First-principles data

[r2SCAN+rVV10] CuTe2 (space group Pnnm): N(EF) with SOC = 0.51 per eV per atom
[r2SCAN] AgAu2Zn2 (space group C2/m, #12): N(EF) with SOC = 0.23 per eV per atom
[r2SCAN] PuCuPO (space group P4/nmm, #129): N(EF) with SOC = 0.63 per eV per atom
[r2SCAN] Mg2IrPt9 (space group P4/mmm, #123): N(EF) with SOC = 0.88 per eV per atom, cohesive energy Ec including the spin-orbit interaction = 5.05 eV/atom
[r2SCAN+rVV10] NaTlSbBr6 (space group P312, #149): N(EF) with SOC = 0.50 per eV per atom
[r2SCAN] Y3Ir2Al9 (space group Immm): N(EF) with SOC = 0.24 per eV per atom, cohesive energy Ec including the spin-orbit interaction = 4.81 eV/atom
[r2SCAN+rVV10] C12H16AuS8 (space group P1, #1): N(EF) with SOC = 0.13 per eV per atom
[r2SCAN] Ba3Ru2OsO9 (space group R-3m, #166): N(EF) with SOC = 0.36 per eV per atom
[r2SCAN] Pt2TiSi (space group Cmcm, #63): N(EF) with SOC = 0.50 per eV per atom, cohesive energy Ec including the spin-orbit interaction = 5.82 eV/atom
[r2SCAN] Cr4PuSe8 (space group R-3m): N(EF) with SOC = 0.56 per eV per atom
[r2SCAN] Pd9SnGe2 (space group P4/mmm, #123): N(EF) with SOC = 0.25 per eV per atom
[r2SCAN] Ti3MoIr2 (space group P4/mmm, #123): N(EF) with SOC = 0.64 per eV per atom
[r2SCAN] AgCuSnSe4 (space group Imma): N(EF) with SOC = 0.49 per eV per atom
[r2SCAN] Zr4W2C3P3 (space group C2/c, #15): N(EF) with SOC = 0.28 per eV per atom, cohesive energy Ec including the spin-orbit interaction = 6.78 eV/atom
[r2SCAN] WPt6Au (space group P4/mmm, #123): N(EF) with SOC = 0.63 per eV per atom
[r2SCAN] V3Rh2Pt (space group P4/mmm, #123): N(EF) with SOC = 0.91 per eV per atom, cohesive energy Ec including the spin-orbit interaction = 5.40 eV/atom